Calculated properties

Q: What does r2SCAN give for Ag3GeF7 (Cm)?
A: The electron Frohlich coupling is 4.68, the electron polaron binding is 126 meV, the electron polaron mass is 1.9 m_e and the mean longitudinal polar phonon is 25 meV.